Simulation summary

substitutional nitrogen (N_O) with additional hydrogen near the a-Al<sub>2</sub>O<sub>3</sub>/a-InGa<sub>3</sub>Zn<sub>2</sub>O<sub>8</sub> heterointerface (at a depth of 0.2 Å in amorphous InGa<sub>3</sub>Zn<sub>2</sub>O<sub>8</sub> from interface 1) was studied in r²SCAN (remark: one site in one model; a metastable level in HSE06; the glass itself may hold the carrier; the passivant doesn't stay bonded at the defect; its depth differs with its charge; the same calculation in HSE06 missed its lab check), where its E(+1/0) − E<sub>V</sub>, with E<sub>V</sub> of amorphous InGa<sub>3</sub>Zn<sub>2</sub>O<sub>8</sub> equals 0.18 eV.